Calculated properties

crystal  space group  functional  result
ScICl  P1  r2SCAN+D3(BJ)  a-axis length 7.483 Å; lattice parameter b 7.592 Å; c-axis length 7.841 Å; mass per unit volume 3.921 g cm⁻³; mean nearest-neighbour distance 2.686 Å; minimum first-shell distance around Cl 2.545 Å
BaFeN3  Pmc21  PBEsol  atomic volume 17 A^3/atom